DFT results

Formula	Symmetry	Functional	Result
triclinic Br4 Cs1 Hg2 In1	P1	r²SCAN	electronic band gap at the r2SCAN level without SOC 2.61 eV
triclinic Mn1 Rh1 Se4 V1	P1	r²SCAN	density-of-states mass of conduction electrons 1.6 m₀; N_c at 300 K 4.9e+19 cm^-3; energy of the next same-spin conduction band above the lowest conduction band 0.11 eV; m_h 2.1 m₀; density of states effective mass of holes 3.6 m₀; effective valence band density of states (300 K) 1.7e+20 cm^-3
BaSn2Te3	P-3m1	r2SCAN + SOC	E_g (r2SCAN+SOC) 0.75 eV
orthorhombic F5 Mo1 N2	Immm	r2SCAN+U+rVV10	pressure derivative of the band gap -80.8 meV/GPa; calculated derivative of the band gap with respect to ln V 0.79 eV; calculated volume deformation potential of the minimum direct band gap 0.08 eV; d ln M/d ln V 0.02; inverse volume compressibility 9.8 GPa